First-principles data

Formula & Symmetry & Functional & zz component of the Mo electric-field-gradient tensor in its principal axis system [×10²¹ V/m²] & EFG asymmetry parameter η at the Mo site & Magnitude of the Mo quadrupole coupling constant [MHz] & Highest zero-field quadrupole resonance frequency of the Mo nuclei [MHz] \\
\hline
ordered W$_{0.875}$Mo$_{0.125}$Se$_{2}$ & P$\bar{6}$m2 & r2SCAN+rVV10 & -6.54 & 0.00 & 3.48 & 1.04 \\